First-principles data

amorphous In-Zn oxide (In:Zn = 1:2), Zn atom (neighbours O at 1.96, 2.00, 2.03 and 2.04 Å; nearest metal Zn at 2.60 Å; 2.56 Å from the defect) at interstitial H (charge +1; as a hydroxyl; nearest metals Zn at 2.5 Å, Zn at 2.6 Å, Zn at 2.6 Å, Zn at 2.7 Å and Zn at 2.9 Å) / r²SCAN ΔSCF (remark: not checked against measurements; a learned potential made the glass; without the cell's charged background, about 0.2 eV higher per unit of positive charge) / EB(Zn 2p) − ⟨EB(Zn 2p, defect-free film)⟩: 0.34 eV
zircon (ZrSiO4), lanthanum–hydrogen complex (La(Zr)–H(i)), charge -1, spin 1/2, about C1 symmetry, nucleus: O with 1 Si at 1.60 Å and 2 Zr at 2.15 to 2.20 Å, 2.15 Å from the atom with the most spin / r²SCAN on HSE06 geometries (remark: this charge is never the stable one) / ∫(ρ↑ − ρ↓) dV over the atom's Voronoi cell: 0.036 electrons
the reaction CH2C(O)CHCCH* → CH2C(O)CHCC* + H* on Al-terminated NiAl(100) / rev-vdW-DF2 (remark: not checked against measurements) / energy of reaction with all species adsorbed separately: 0.36 eV
ZB InP, nitrogen–vacancy complex (NP–VP), charge -1 / r²SCAN / Bader partial charge q on one phosphorus atom lying 6.3 Å from the defect center: -0.83 e / Bader partial charge q on one indium atom lying 6.9 Å from the defect center: 0.81 e